Simulation summary

Formula & Space group & Functional & Optical absorption per unit volume of a small spherical particle in water between 400 and 700 nm [μm²/μm³] & Optical absorption per unit volume of a small spherical particle in water between 700 and 1350 nm [μm²/μm³] \\
\hline
ScAuZn2 & Fm-3m & r²SCAN & 19 & 7.0 \\
tetragonal Ru2TiAl & P4/mmm & r²SCAN & 7.2 & 7.4 \\
monoclinic Sc4SnO & C2/c & r²SCAN & 18 & 6.5 \\
tetragonal Hf2SnSb3 & P-4m2 & r²SCAN & 9.3 & 4.7 \\
CoRh2Al4 & P4/mmm & r²SCAN & 22 & 6.2 \\
Pt3Ag7 & C2/m & r²SCAN & 22 & 5.3 \\
hexagonal BaPd6Sb4 & P-6m2 & r²SCAN & 24 & 6.0 \\
orthorhombic ScMgZn10 & Pmmm & r²SCAN & 9.8 & 4.4 \\
orthorhombic YZr2Zn & Immm & r²SCAN & 14 & 4.7 \\
Sr2ZnIn & P4/mmm & r²SCAN & 31 & 7.3 \\
Ti2VB6 & P6/mmm & r²SCAN & 15 & 5.5 \\
cubic ZrCo3B & Pm-3m & r²SCAN & 11 & 3.7 \\
tetragonal Pd7AgTe2 & I4/mmm & r²SCAN & 19 & 5.3 \\
tetragonal Mg2AuGe & P4/mmm & r²SCAN & 20 & 1.5 \\
orthorhombic La2PdCuZn4 & Amm2 & r²SCAN & 16 & 5.5 \\
orthorhombic Th2CoNiSi4 & Amm2 & r²SCAN & 15 & 5.1 \\
tetragonal Fe4Ge & I4/m & r²SCAN & 16 & 5.7 \\
orthorhombic Mg7Ni2In2 & Immm & r²SCAN & 10 & 5.0 \\
hexagonal Mg3Cu2AgIn3 & P-62m & r²SCAN & 7.6 & 2.9 \\
tetragonal ordered Mg0.5Zn2.5Ti2 & P4/mmm & r²SCAN & 13 & 5.2 \\
rhombohedral MgIn4GeSe8 & R3m & r2SCAN+rVV10 & 4.9 & 1.0 \\
tetragonal Ti4NiPd & P4/mmm & r²SCAN & 15 & 3.9 \\
hexagonal MoRuP2 & P6_3/mmc & r²SCAN & 12 & 5.1 \\
NbVPt2 & P4/mmm & r²SCAN & 11 & 3.6 \\
parkerite-type Ni3Bi2Se2 & - & r²SCAN & 16 & 5.3 \\
tetragonal SrCuAuP & P4/nmm & r²SCAN & 26 & 8.6 \\
CsCl-type LiAu & Pm-3m & r²SCAN & 15 & 2.9 \\
cubic HfNiRhGa & F-43m & r²SCAN & 12 & 7.8 \\
orthorhombic MgInGa14 & Amm2 & r²SCAN & 3.4 & 0.88 \\
tetragonal SrVCoAs2 & I-4m2 & r²SCAN & 13 & 5.3 \\
cubic MnRhIrAl & F-43m & r²SCAN & 13 & 5.5 \\
trigonal Zr8O2N & P-3m1 & r²SCAN & 17 & 5.5 \\